CoCu2 (I4/mmm), (110)-oriented surface, 6.9 Å thin film; MACE-MPA-0 (machine-learned potential); surface energy σ 1.64 J m-2
InGaPAs (R3m), (11-20)-oriented surface, 8.3 Å thin film; DFT-PBEsol (remark: doubtful: it includes the strain energy of another functional's geometry); surface energy σ 0.68 J m-2
D019 Ni3Sn, (10-10)-oriented surface, 9.1 Å thin film; DFT-PBEsol; surface energy σ 1.58 J m-2
MnCoNi2 (Pmmm), (110) surface, 7.9 Å film; DFT (LDA) (remark: not the ground state); surface energy σ 2.64 J m-2
Ag (Fm-3m), (001) surface, 6.2 Å film; DFT-PBEsol; surface energy σ 1.13 J m-2 [experiment: Ag (Fm-3m): mean surface energy = 1.13 J/m² (solid-vapor)]
protactinium dicarbide (I4/mmm), (001)-oriented surface, 15.2 Å thin film; DFT (r2SCAN); surface energy σ 1.71 J m-2
half-Heusler TaFeSb, (110)-oriented surface, 4.2 Å thin film; DFT-PBEsol; surface energy σ 2.20 J m-2
PbZnSSe (P63mc), (10-10)-oriented surface, 10.2 Å thin film; PET-MAD-S 1.6 (machine-learned potential); surface energy σ 0.21 J m-2